Task: estimate the HSE06 result for the O$_{\mathrm{i}}$–Ge$_{\mathrm{Zr}}$ center in monoclinic ZrO$_{2}$ [P2$_{1}$/c] (most stable configuration of each charge state) (remark: not checked against measurements).
Answer: change in formation energy at a hydrostatic volume change of -1.5% (charge 0) 144 meV, change in formation energy at a hydrostatic volume change of +1.5% (charge 0) -138 meV, change in formation energy at -2% biaxial strain in the (001) plane (charge 0) -79 meV, change in formation energy at +2% biaxial strain in the (001) plane (charge 0) -112 meV, change in formation energy at -1% strain under uniaxial stress along [100] (charge 0) -22 meV and change in formation energy at +1% strain under uniaxial stress along [100] (charge 0) 28 meV

Task: estimate the HSE06 result for the C$_{\mathrm{Si}}$–As$_{\mathrm{Si}}$ center in diamond cubic Si [Fd$\bar{3}$m] (most stable configuration of each charge state) (remark: the pair may not be bound).
Answer: change in formation energy at a hydrostatic volume change of -1.5% (charge 0) -153 meV, change in formation energy at a hydrostatic volume change of +1.5% (charge 0) 144 meV, change in formation energy at -2% biaxial strain in the (001) plane in the most favourable orientation (charge 0) -279 meV, change in formation energy at +2% biaxial strain in the (001) plane in the most favourable orientation (charge 0) 221 meV, change in formation energy at -1% strain under uniaxial stress along [110] in the most favourable orientation (charge 0) -115 meV and change in formation energy at +1% strain under uniaxial stress along [110] in the most favourable orientation (charge 0) -2 meV